Formula	Symmetry	Case	Method	Remark	Result
HfSiO4	I41/amd	P on Si's site next to P on Si's site, charge +1, spin 1/2, about C1 symmetry, nucleus: O with 1 P at 1.61 Å and 2 Hf at 2.23 to 2.28 Å, 1.61 Å from the atom with the most spin	HSE06 hybrid DFT	this charge is never the stable one	net p spin on the atom (in its PAW sphere) 0.014 electrons
amorphous In-Ga-Zn oxide (In:Ga:Zn = 1:2:1)	-	Ga atom (bonded to 4 O; 2.30 Å from the defect) at interstitial H (charge +1; as a hydroxyl; nearest metals Ga at 2.3 Å, Ga at 2.6 Å, In at 2.7 Å, Ga at 2.8 Å and In at 3.0 Å)	r2SCAN meta-GGA	not checked against measurements; a learned potential made the glass; without the cell's charged background, about 0.2 eV higher per unit of positive charge; with the core hole its sign may differ	initial-state Ga 1s binding-energy shift (relative to its element's mean in the defect-free film) 0.18 eV; initial-state Ga 1s binding-energy shift (relative to the same atom without the defect) 0.41 eV
gaseous MnCp(CO)(OH2)	-	name: aqua(carbonyl)(cyclopentadienyl)manganese	r²SCAN-D4//ωB97X-D3(BJ)	not checked against measurements	anion vertical detachment energy (the anion is in loosely held pieces) 1.55 eV
aqueous cleavage of the Si-H bond of Si-H at a corner of a ten-atom cage cut from silicon and capped with H, as on a (111) face (a cluster model of silicon) by HF with H3O⁺	-	microsolvated by 3 additional H2O, c(preassociated etchant) = 1 mol/L, direct path without an adduct	PBE0-D3(BJ)/SMD//B3LYP-D4	this method missed its lab check; the change with temperature is unreliable	log10 of the Eyring rate per bond in s⁻¹ (80 °C, 1 mol/L of preassociated etchant) -8.8
Ag	Fm-3m	Cl migration by the interstitial mechanism, under 1 bar of Cl2, as if the solution stayed dilute and no compound formed	PBEsol + harmonic transition-state theory on rescaled r²SCAN geometries and vibrations	not checked against measurements	log10 of the permeability in atoms/(m s) (100 °C) -18.3; log10 of the permeability in atoms/(m s) (400 °C) -2.1; log10 of the permeability in atoms/(m s) (800 °C) 5.4
monoclinic HfO2	P21/c	tantalum-calcium pair (Ta_{Hf}–Ca_{Hf}), most stable configuration of each charge state	DD-r²SCAN	the pair may not be bound; not checked against measurements	relaxation volume (charge -3, Fermi level at the valence band top) 13.8 Å³; relaxation volume (charge -3, Fermi level at the conduction band bottom) 10.1 Å³
the gas-phase dissociative ionization e⁻ + CoCp(CO)(NMe3) → CoCp(CO) + NMe3⁺ + 2 e⁻	-	-	B2GP-PLYP-D3(BJ)//ωB97X-D3(BJ)	not checked against measurements; a ground state's spin is unsure; spin-contaminated	thermochemical threshold energy at 0 K 7.69 eV
gas-phase ligand exchange between SiH3N(CH3)2 and SnCl4 to form SiH2ClN(CH3)2 and SnHCl3	-	-	PBE0-D3(BJ)//ωB97X-D3(BJ)	not checked against measurements	reaction enthalpy at 298 K -45.6 kJ/mol
adsorbate-free Co(0001)	-	surface Co atom (bonded to 9 Co, and to I of the adsorbate; level with the adsorbate-free surface's top heavy atom; one of 10 alike) beside reacted SiI4 (split into Si (on Co) and 4 × I (on Co)), coverage = 1.19/nm2	r²SCAN on r²SCAN+rVV10 geometries	other products may be lower	Bader charge of Co (ground state) 0.05 e; Bader charge of Co (with the core hole, counting its charge) -0.07 e; local spin moment of Co (ground state) 1.81 μB; local spin moment of Co (with the core hole) 0.50 μB
Σ5 (210)[001] symmetric tilt coincidence-site-lattice boundary in CsCl-type NiAl with Cu occupying the Al site	-	solute swapped for an Al atom 3.5 Å from the plane of the boundary, one per 0.73 nm² of boundary area	r2SCAN meta-GGA	not checked against measurements	segregation energy from a substitutional site in bulk NiAl (negative if bound) 0.01 eV
4H-SiC(0001), with one OH on each top Si atom	-	ordered monolayer of the silanetriol C6H3F5O3Si (O-H* + R-Si(OH)3 → O-Si(OH)2R* + H2O, R = pentafluorophenyl), 3.05 molecules per nm², 1 per cell	BEEF-vdW on rev-vdW-DF2 geometries	not checked against measurements; on the hexagonally stacked one of this polytype's two terraces; the silanes aren't cross-linked	reaction energy per molecule (from the uncoated surface and the gas, negative if favourable) -0.24 eV
bare monoclinic-phase ZrO2 (-111) substrate	-	intact adsorbed SiMe3(OMe), coverage = 0.75/nm2	r²SCAN on r²SCAN+rVV10 geometries	at best metastable, as a reacted form is lower	shift of the vacuum level by the adsorbate (relative to the adsorbate-free surface) -0.87 eV
the reaction H2* → 2 H* on Ir(211) precovered with 2.2 hfac per nm²	-	1.82 nm² cell, hfac: hexafluoroacetylacetonate	r²SCAN+rVV10//rev-vdW-DF2	not checked against measurements; it may split as it lands	reaction energy (each species adsorbed separately) -1.04 eV
a-GaZnO (Ga:Zn = 1:2)	-	O atom (bonded to 4 Zn at 1.94 to 2.23 Å), pristine structure from quench run 4	r²SCAN with semicore states	such values missed their lab check; a learned potential made the glass; the sign means little, as η is near 1	quadrupole coupling C_Q of ¹⁷O -0.61 MHz
one Ti atom adsorbed on 6% biaxially tensile-strained free-standing pristine monolayer h-BN	-	-	r²SCAN+rVV10	not checked against measurements; assumes that the spin changes freely	barrier to pass through the sheet from where it lands 3.03 eV
gas-phase ligand exchange between NbF5 and GeH4 to form NbHF4 and GeH3F	-	-	r²SCAN-D4//ωB97X-D3(BJ)	not checked against measurements	reaction enthalpy at 298 K 119.6 kJ/mol